DFT results

## SrAgSb in P63/mmc
the RPA on formation and cohesion (on r²SCAN's orbitals) results
RPA formation energy: -0.85 eV atom⁻¹
E_coh (RPA): 3.19 eV atom⁻¹

## Zn2Au2O3 in P-1
DFT (r2SCAN) results
E_f: -0.8 eV atom⁻¹

## Mn(NH2)2 in I-42d
r²SCAN+rVV10 results
net spin moment: 0.0 μB/atom

## ε-Ag3Sn in Pmmn
r²SCAN+rVV10 results
volumetric mass density: 9.95 g/cm³
cohesive energy (E_coh): 3.24 eV atom⁻¹
total density of states (TDOS) at E_F: 0.262 per eV per atom
experimental value: density 9.93 g/cm³ (Cu3Ti type (oP8))

## CuSc2O4 in C2/c
r²SCAN+rVV10 results
mean atomic volume: 12 Å3/atom

## Zr₂TiO₆ in C2/c
hybrid DFT (HSE06) results
calculated VBM–CBM gap: 4.7 eV

## BaCu4N2 in P-1
DFT (r2SCAN) results
volumetric mass density: 6.71 g/cm³
energy relative to competing phases: 115 meV atom⁻¹
cohesive energy (E_coh): 4.06 eV atom⁻¹
total density of states (TDOS) at E_F: 0.32 per eV per atom

## L21 Fe₂TiGa
DFT (r2SCAN) results
net spin moment: 0.9 μB/atom

## Ga₂SnVO₄ in C2/m
r²SCAN+U+rVV10 results
largest local moment: 2.02 Bohr magnetons
magnetization: 0.00 T
modulus of the electron spin polarization P(E_F): 0.00 %
energy of the lowest non-ferromagnetic order relative to the ferromagnetic state: -74 meV per magnetic atom

## Ni₈Sn(110) surface in I4/mmm
DFT-PBEsol results
surface energy: 2.1 J/m2

## Si₂Se₃ in C2
r²SCAN+rVV10 results
mean atomic volume: 26 Å3/atom

## Cs₂Cu₃AuF₁₁ in P1
r²SCAN+U results
largest local moment: 0.81 Bohr magnetons
magnetization: 0.04 T
energy of the lowest non-ferromagnetic order relative to the ferromagnetic state: -25.2 meV per magnetic atom